Simulation summary

Task: estimate the GGA-PBEsol result for the NiPt (11-20) surface in R-3m, #166 (6.7 Å film).
Answer: magnetic moment 0.53 μB per atom

Q: What does PW91 give for anatase (TiO2)?
A: The electron effective mass is 0.58 electron masses.
As measured, it has an electron mass of 1 m_e (anatase, approximate).

Task: estimate the PET-OMat-S (machine-learned potential) result for HfTi2CN2 in I4mm, #107.
Answer: volume 10.6 Å³ per atom

Task: estimate the GGA-PBE result for Hf3P2Se2S in Amm2, #38.
Answer: calculated band gap 0.00 eV

Q: What does PET-OMat-S (machine-learned potential) give for ordered Cs0.5Rb0.5LaSi4 in C2, #5?
A: The bulk modulus is 53 GPa.

Q: What does HSE06@PBE give for a 2D slab of ordered Mg0.25Cd0.25Hg0.5Br2?
A: The ionization energy is 7.83 eV.

Task: estimate the GGA-PBE result for YPd2Sb2 in P4/nmm, #129.
Answer: volume 22.5 Å³ per atom

Task: estimate the LDA result for ordered Sc0.5Al0.25Ga0.25N in Cm, #8.
Answer: electron effective mass 0.38 electron masses

Q: What does r²SCAN give for Si4Ge3C in P-43m, #215 (remark: doubtful: it includes the strain energy of another functional's geometry)?
A: The energy of mixing from SiGe and SiC in the F-43m structure is 285.0 meV/atom.

Q: What does WC give for the CoCu (001) surface in P2/m, #10 (12.1 Å film)?
A: The density of states within about 0.2 eV of the Fermi level is 0.880 states/eV per atom, the spin polarisation near the Fermi level is -63.07 % and the largest spin moment on one atom is 1.699 μB.

Q: What does GGA-PBEsol give for Si4GeC3 in P-43m?
A: The density is 3.618 g/cm³, the mean distance to the nearest neighbour is 1.994 Å, the lattice constant a is 4.664 Å, the mean distance from Ge to its 4 nearest neighbours is 2.214 Å and the mean distance from C to its 4 nearest neighbours is 1.963 Å.

Task: estimate the MACE-MPA-0 (machine-learned potential) result for a neutral aluminum-on-antimony antisite (site 2 of 2) in ordered AlP0.6Sb0.4 in R3m, #160 (40-atom cell, from the pure elements).
Answer: formation energy 1.47 eV

Task: estimate the GGA-PBE result for hafnium substituting for yttrium in YAuCu4 in F-43m, #216 (1 in 4).
Answer: density of states within about 0.4 eV of the Fermi level 0.469 states/eV per atom

Q: What does GGA-PBEsol give for tin substituting for indium in InAs in R-3m, #166 (under +0.8% of biaxial strain in the (111) plane, 6.25% Sn)?
A: The lattice constant a is 4.030 Å, the lattice constant c is 9.710 Å, the mean distance from the doped site to its 6 nearest neighbours is 2.836 Å and the change in volume per atom is 0.036 %.

Q: What does r²SCAN give for a 2D slab of ReWS4?
A: The calculated band gap is 0.00 eV.

Q: What does MACE-MPA-0 (machine-learned potential) give for the IrPd (110) surface in P4/mmm, #123 (7.8 Å film)?
A: The surface energy is 2.09 J/m².

Task: estimate the HSE06@PBE result for the (10-10) surface of wurtzite GaN in P63mc (11.0 Å film).
Answer: ionization energy 6.53 eV
In the lab, GaN (P63mc) shows an ionisation energy of 7.5 eV (p-type; sum of electron affinity and band gap).

Task: estimate the RPBE result for Sc2InN3 in P21/m, #11.
Answer: calculated band gap 1.32 eV

Task: estimate the RPBE result for NiFe in P4/mmm, #123.
Answer: density of states within about 0.2 eV of the Fermi level 1.153 states/eV per atom, spin polarisation near the Fermi level -65.58 % and largest spin moment on one atom 2.607 μB
Experimentally, Fe0.5Ni0.5 (alloy, Fm-3m) has an ordered moment of 2.6 μB (for Fe, neutron diffraction and magnetometry).

Q: What does GGA-PBE give for the CoRh (110) surface in P4/mmm, #123 (5.6 Å film)?
A: The calculated band gap is 0.00 eV.

Q: What does r²SCAN give for molybdenum substituting for hafnium (next to 2 C and 4 N) in Hf4CN3 in Cmmm, #65 (1 in 16)?
A: The density of states within about 0.4 eV of the Fermi level is 0.243 states/eV per atom.

Task: estimate the GGA-PBEsol result for ordered Na2Zn0.5Cd0.5S2 in I222, #23.
Answer: electron effective mass 0.24 electron masses

Task: estimate the LDA result for a (0001) thin film of Ag (about 7 Å thick).
Answer: density of states within about 0.2 eV of the Fermi level 0.304 states/eV per atom

Task: estimate the GGA-PBE result for rocksalt PbSe in Fm-3m, #225.
Answer: lattice constant a 6.218 Å
When it is measured, a = 6.125 Å (cubic).